1. Pb2Hg2S3Se in R-3m: HSE06 atomic volume 24.1 Å³/atom
2. AlB2N2P in I-4m2, No. 119, -1.5% uniaxial strain along [110]: PET-OMAD-S+D3(BJ) (machine-learned potential) isotropic average of the lattice thermal conductivity tensor at room temperature 67.59 W m-1 K-1, lattice thermal conductivity perpendicular to the c axis at room temperature 73.42 W m-1 K-1, lattice thermal conductivity parallel to c (300 K) 55.92 W m-1 K-1, average lattice thermal conductivity of the isotopically pure crystal at room temperature 69.35 W m-1 K-1
3. Na2BaS2 (sodium barium sulfide) in I4/mmm, No. 139: r2SCAN ΔHf -1.61 eV atom⁻¹
4. RbNiAsF6 in P3, No. 143: HSE06 ΔHf -2.37 eV atom⁻¹